HSE06+D3(BJ) predicts that In6TeSeF14 (space group Cm) has a computed Eg of 3.27 eV.

hybrid DFT (HSE06) predicts that the (110) surface of ScZrZn2 (space group P4/mmm) (11.5 Å film) has a computed Eg of 0.00 eV.

HSEsol gives a (100)-oriented tetragonal Ti2Ge surface (space group P4/nmm, No. 129) (11.0 Å film) a computed Eg of 0.00 eV.

HISS predicts that a (110)-oriented cubic BiIrTh surface (space group F-43m, No. 216) (9.6 Å film) has a computed Eg of 0.52 eV.

hybrid DFT (HSE06) predicts that triclinic OsWMoTe4 (space group P-1, No. 2) has a computed Eg of 0.78 eV.

hybrid DFT (HSE06) gives cubic CoCs3H6 (space group Fm-3m, No. 225) a computed Eg of 4.11 eV.

vdW-DF2 predicts that In3GaAs2Sb2 (space group Pmm2) has a computed Eg of 0.00 eV.

DFT (PBEsol) gives tetragonal BiGaPt2Hf2 (space group I-42d, No. 122) a computed Eg of 0.82 eV.